formula, system, functional, remark, result
NMe3 adsorbed on bare monoclinic HfO2(-111), "coverage 0.76 per nm², intact", RPBE-D3//r2SCAN+rVV10, -, "energy of adsorption, negative when adsorption is favorable -1.28 eV"
Ni(acac)2 adsorbed on Ni/Si-terminated NiSi(111) precovered with 2.6 H per nm², "1.54 nm² cell, acac: acetylacetonate", optB88-vdW//rev-vdW-DF2, the same calculation in rev-vdW-DF2 missed its lab check on clean surfaces, E_ad (negative = bound) -2.59 eV
MoOF4 adsorbed on CO-precovered Mo(110) with 10.7 CO per nm², 1.12 nm² cell, optB88-vdW//rev-vdW-DF2, the same calculation in rev-vdW-DF2 missed its lab check on clean surfaces; a ligand has nearly left the adsorbed molecule, E_ad (negative = bound) -1.05 eV
MoCl4 adsorbed on Si-terminated Mo3Si(110) precovered with 3.7 N(CH3)2 per nm², 1.35 nm² cell, optB88-vdW//rev-vdW-DF2, "the same calculation in rev-vdW-DF2 missed its lab check on clean surfaces; the layer rearranges into a higher form than its reference, and a lower one may exist; the search may have missed a lower arrangement of the layer", E_ad (negative = bound) -2.77 eV